First-principles data

| Compound | Symmetry | Case | Theory | Work function [eV] |
|---|---|---|---|---|
| CuH2S4(1 0 0) | C2/m, monoclinic | - | r²SCAN+rVV10 | 5.2 |
| TaIrAu(0 0 1) | Pnma, orthorhombic | - | r2SCAN | 4.2 |
| HfRuIrIn(1 0 0) | F-43m, cubic | - | r2SCAN | 3.7 |
| Mo3Ru(2 2 1) | Pm-3n, cubic | - | r2SCAN | 4.3 |
| La2RuIr3(01-11) | P-3m1, trigonal | - | r²SCAN+rVV10 | 3.3 |
| LaIn2 | Imma | (011) surface | r2SCAN | 3.5 |
| Ru2AlSi | P4/mmm | (102) surface | r2SCAN | 4.8 |
| Mo3Ni20B6(1 1 1) | Fm-3m, cubic | no spin | PBEsol | 5.1 |
| PdInSn(2 1 0) | Cmce, orthorhombic | - | r2SCAN | 4.4 |
| Co2FeN3(0 1 0) | Imm2, orthorhombic | - | r2SCAN | 5.0 |
| A15 Mo3Al(2 2 1) | - | - | PBEsol | 4.2 |
| Ca3Lu2Ge5(1 1 0) | Pbcm, orthorhombic | - | r2SCAN | 3.2 |
| La2Cu2Te | R-3m | (0001) surface | r2SCAN | 4.5 |
| OsSi2P4(0 1 0) | Cm, monoclinic | - | r2SCAN | 5.2 |
| ScMg2Rh3 | P-3m1 | (10-12) surface | r2SCAN | 4.1 |
| Zr2N2Te(0001) | P-3m1, trigonal | - | r²SCAN+rVV10 | 5.2 |